Calculated properties

At the PW91 level, ordered MgS0.5Se0.5 (space group #216) shows an energy per atom referenced to the P-4m2 atomic arrangement of 2.312 meV per atom.
At the GGA-PBE level, La2MnAlO6 (space group #123) (remark: doubtful) shows a N(E) within ~0.2 eV of EF of 0.159 states/eV per atom, a spin polarization near the Fermi level of -29.42 % and a maximum atom-resolved spin moment of 3.148 Bohr magnetons.
At the GGA-PBE level, Cd4S2SeTe (space group P3m1) shows a heat of formation of -0.57 eV per atom.
According to rev-vdW-DF2, MgSnZn2O4 (space group #8) (uniaxial strain ∥ [001]: +3%) has a direction-averaged hole mass mh (harmonic mean) of 1.454 mₑ, a strain energy of 2.065 meV per atom and a longitudinal stress in uniaxial tension (+) or compression (−) of 1.811 GPa.
According to GGA-PBEsol, In6AsPO8 (space group P23) (on the lattice of Li6AsPO8) has a N(E) within ~0.4 eV of EF of 0.233 states/eV per atom.
At the GGA-PBE level, ordered Sc0.75In0.25N (space group #12) (under an applied pressure of 6 GPa) shows an average volume per atom of 11.6 Å3/atom.
According to GGA-PBE, SrIn2 (space group #194) (uniaxial strain ∥ [1-100]: +1%) has a N(E) within ~0.2 eV of EF of 0.178 states/eV per atom, a strain energy of 0.547 meV per atom and a longitudinal stress in uniaxial tension (+) or compression (−) of 0.566 GPa.
According to rVV10, ordered Si0.5Ge0.5 (space group #160) has an average volume per atom of 22.1 Å3/atom.